r2SCAN gives the Ti_Cu-H_i pair in Cu (copper) (space group Fm-3m) (supercell, N_sites = 108) (remark: not checked against measurements) a binding energy E_b in the most energetically favorable arrangement identified (positive values indicate attraction) of 0.111 eV.